Calculated properties

Within HSE06, CdSiP2 (I-42d) is found to have a calculated bandgap energy of 2.0 eV. In experiments on it, the band gap is 2.2 eV.
Se3SnTl4 (I4/mcm, tetragonal) was studied in HSE06, where its calculated bandgap energy equals 0.0 eV.